Q: What does RPBE//r2SCAN+rVV10 give for the reaction O-SiH(NMe2)2* + NH3 → O-SiH(NH2)(NMe2)* + HNMe2 (co-reactant's ligand exchange; following O-H* + SiH(NMe2)3 → O-SiH(NMe2)2* + HNMe2; the grafted Si is bonded to one O of the surface) on SiO$_2$(101) surface (α-cristobalite) bearing 4.9 OH/nm² as single silanols (surface cell area 1.63 nm²) (remark: r2SCAN+rVV10 missed its lab check on barriers; a higher saddle may lie on the way; the saddle covers only a later part of the step; the saddle covers only part of the step; the saddle may be that of another motion)?
A: The backward barrier, largest climb from a minimum to a saddle is 0.95 eV.